Calculated properties

At the r2SCAN level, Ti8ON3 in Immm (remark: the crystal is unstable) shows an energy released on reaction with solid Cu of 0.21 eV per Cu atom. According to r2SCAN, Sc4HfN5 in Immm has an energy released on reaction with solid Cu of 0.00 eV per Cu atom and a first-step mass gain due to Cu uptake of 0.0 %. According to r2SCAN, anti-rutile Ti₂N has an energy released on reaction with solid Cu of 0.02 eV per Cu atom and a first-step mass gain due to Cu uptake of 185.3 %. At the r2SCAN level, CoNiSi4 in R-3m shows an energy released on reaction with solid Cu of 0.02 eV per Cu atom and a first-step mass gain due to Cu uptake of 221.1 %. At the r2SCAN level, orthorhombic BaNi₂Si₂ in Cmcm shows an energy released on reaction with solid Cu of 0.00 eV per Cu atom and a first-step mass gain due to Cu uptake of 0.0 %. At the r2SCAN level, tetragonal AlTiN₂ in P4/mmm (remark: the crystal is unstable) shows an energy released on reaction with solid Cu of 0.41 eV per Cu atom. According to r2SCAN, ScTi9N9 in P-1 has an energy released on reaction with solid Cu of 0.00 eV per Cu atom and a first-step mass gain due to Cu uptake of 0.0 %. At the r2SCAN level, tetragonal LuNi₂B₂C in I4/mmm shows an energy released on reaction with solid Cu of 0.00 eV per Cu atom and a first-step mass gain due to Cu uptake of 0.0 %.